According to r²SCAN on HSE06 geometries, Hf on Zr's site next to interstitial O in monoclinic ZrO2 (P21/c) (charge -1, spin 1/2, about C1 symmetry, nucleus: Zr with 8 O at 2.07 to 2.33 Å, 2.11 Å from the atom with the most spin) (remark: this charge is never the stable one; the isotropic part is numerically unsure by about 3 MHz; the isotropic part lacks core polarization; in a test radical the isotropic part was over 25% off the all-electron value) has a ⁹¹Zr Fermi contact term A_iso of 14.1 MHz.

According to DD-PBE0 on HSE06 geometries, a strontium–tantalum defect pair (Sr_{Hf}–Ta_{Hf}) in ZrHfO₄ (Pc) (polar orthorhombic phase, Hf and Zr in alternate (001) planes, charge -2, spin 1/2, about C1 symmetry, nucleus: Zr with 7 O at 2.07 to 2.23 Å, 3.44 Å from the atom with the most spin) (remark: hardly checked against measurements for such a metal; the isotropic part is numerically unsure by about 3 MHz; the isotropic part lacks core polarization) has a ⁹¹Zr Fermi contact term A_iso of -10.7 MHz.